Calculated properties

When orthorhombic AgAl [Pmmn] ((010) plane strained biaxially by -1.2%) is calculated with EAM (force field) (remark: doubtful: it relaxed to a cell whose proportions differ from the given one's by over 8%), the E_strain is 1.569 meV per atom and the average in-plane normal stress (+ tensile, − compressive) is -1.283 GPa.
We ran PBE+D3(BJ) on tetragonal In3PSb2 [I-4m2] ((001) plane strained biaxially by +0.5%) and found that its E_strain is 0.313 meV per atom and its average in-plane normal stress (+ tensile, − compressive) is 0.311 GPa.